DFT results

HCHO adsorbed on bare Rh(111), coverage 1.01 per nm², intact by vdW-DF2 -> shortest adsorbate–surface C–Rh distance 2.14 Å